Computed values

Calculations on orthorhombic AlN$_{2}$Ti$_{4}$ (Cmcm) with r2SCAN yield a coherence length without defects in r2SCAN of 1858 nm, a London penetration depth without defects in r2SCAN of 74 nm, a product of λ and the phonons' mean square energy in r2SCAN of 528 meV² and a logarithmic mean energy of the phonons that couple of 31.6 meV.